Simulation summary

Task: estimate the r²SCAN result for an O atom (bonded to 1 In and 3 Ga; to 1 In and 2 Ga without the defect; 2.81 Å from the defect) at an O vacancy holding one H (charge -1; as H on metal; the missing O was bonded to 2 In, 1 Ga and 1 Zn; nearest metals Zn at 2.1 Å, Ga at 2.2 Å, In at 2.6 Å, Ga at 3.2 Å and In at 3.2 Å) in amorphous InGaZnO4 of low density (4.75 g/cm³) (remark: not checked against measurements; a learned potential made the glass; it may ionize in a larger cell; metals trap two of the electrons, and in HSE06 such forms are almost never as stable as charge +1; includes a lasting rearrangement of the glass; without the cell's charged background, about 0.2 eV higher per unit of positive charge; with the core hole its sign may differ).
Answer: O 1s BE shift (initial state only) vs. mean O BE of the defect-free film -0.13 eV and initial-state oxygen 1s core-electron binding energy minus that of the same atom without the defect -0.19 eV